First-principles data

Mg4Se3S in Pm-3m / DFT (LDA) / mixing enthalpy with respect to Fm-3m MgS and Fm-3m MgSe: 15.88 meV per atom